DFT-HSE06 gives Mg on In's site next to N on O's site in bixbyite In2O3 in Ia-3 (charge +1, spin 1/2, on the In site with 6 O at a mean 2.19 Å, about C1 symmetry, nucleus: O with 4 In at 2.14 to 2.24 Å, 2.72 Å from the atom with the most spin) a smallest-magnitude principal value of the ¹⁷O hyperfine tensor of -9.12 MHz, an intermediate-magnitude principal value of the ¹⁷O hyperfine tensor of -9.67 MHz, a largest-magnitude principal value of the ¹⁷O hyperfine tensor of -28.1 MHz and a core-polarization contribution to the ¹⁷O isotropic hyperfine coupling constant of 4.77 MHz.

DFT-PBEsol gives polar orthorhombic (Pca21) HfO2 with Sc on 6.25% of the cation sites and compensating vacancies on 1.56% of the O sites ((111) film at +1% biaxial strain, one quasi-random Hf30Sc2O63 cell, uniform polarization reversal through the tetragonal structure) (remark: the same calculation in r2SCAN+rVV10 missed its lab check; the tetragonal structure is distorted; real films switch at far lower fields) an E_c (intrinsic, max. path slope, forward) of 14.6 MV/cm and a theoretical intrinsic coercivity from the steepest slope of the polarization-reversal path, backward of 14.0 MV/cm.

PBEsol on HSE06 geometries gives the (V_N–Mn_Ga) defect complex in wurtzite GaN in P63mc (charge +3, spin 2, about Cs symmetry, nucleus: Ga with 4 N at 1.94 to 1.97 Å, 3.34 Å from the atom with the most spin) (remark: the isotropic part lacks core polarization) a gallium-69 contact hyperfine constant of 22.1 MHz and an axial hyperfine coupling constant b of ⁶⁹Ga (with A∥ = a + 2b) of 1.47 MHz.

LAK on r2SCAN geometries gives an O atom (bonded to 1 In, 1 Ga and 1 Zn; 2.78 Å from the defect) at an O vacancy with one H 2.1 Å away (charge -1; as H on metal; the missing O was bonded to 2 Ga and 1 Zn; the metals nearest to the vacant site are Ga at 1.4 Å, Ga at 1.4 Å, Zn at 2.1 Å, In at 3.1 Å and Zn at 3.1 Å) in In-Ga-Zn oxide (amorphous, 1:1:2 metal atomic ratio) (remark: such values missed their lab check; a learned potential made the glass; metals trap two of the electrons, and in HSE06 such forms are almost never as stable as charge +1) a ¹⁷O C_Q of 4.86 MHz.

PBEsol on HSE06 geometries gives the Li_C defect in cubic C in Fd-3m (charge 0, spin 3/2, about C3v symmetry, nucleus: C with 4 C at 1.48 to 1.55 Å, 1.48 Å from the atom with the most spin, mean of 3 alike) an isotropic ¹³C hyperfine coupling constant of -4.19 MHz, an axial component b of the carbon-13 hyperfine tensor (A∥ = a + 2b) of 1.01 MHz and a spin density integrated over the atom's Voronoi cell of 0.016 electrons.

DFT-r2SCAN predicts that an O atom (bonded to 1 In, 1 Ga and 2 Zn at 1.86 to 2.25 Å) in amorphous In-Ga-Zn oxide (In:Ga:Zn = 1:1:4) (defect-free, quenched sample 5) (remark: such values missed their lab check; a learned potential made the glass; the sign means little, as η is near 1) has a ¹⁷O C_Q of 1.61 MHz and a quadrupolar asymmetry parameter η_Q of 0.95.

LAK on r2SCAN geometries predicts that a Zn atom (bonded to 4 O; 3.29 Å from the defect) at interstitial H (charge +1; as a hydroxyl; nearest metals Zn at 2.4 Å, Zn at 2.5 Å, In at 2.7 Å, In at 2.7 Å and Zn at 3.0 Å) in amorphous In-Zn oxide (In:Zn = 1:2) (remark: such values missed their lab check; a learned potential made the glass; the sign means little, as η is near 1) has a C_Q (e²qQ/h) of ⁶⁷Zn of -10.2 MHz.

rev-vdW-DF2 gives bulkward diffusion of C at C54-phase TiSi2(131) (Si/Ti termination) (axes a < b < c, 1.4 C atoms/nm², from its most stable site up to 2.15 Å deep to that 2.15 to 4.3 Å deep) (remark: not checked against measurements; a host atom moved far off its site) an overall activation energy (no ZPE) of 1.49 eV, a zero-point energy correction to the barrier of -0.02 eV and a pre-exponential factor at 300 °C of 6.6e+12 s⁻¹.